DFT results

We ran r2SCAN on vacancy-assisted diffusion of substitutional S on O sites in polar orthorhombic hafnium dioxide (space group Pca21, no. 29) (path: the lowest for long-range travel along one line, charge +2) (remark: a rival form or path lies close; it may have changed its form; not checked against measurements) and found that its activation energy for migration under +2% biaxial strain in the (001) plane is 1.184 eV.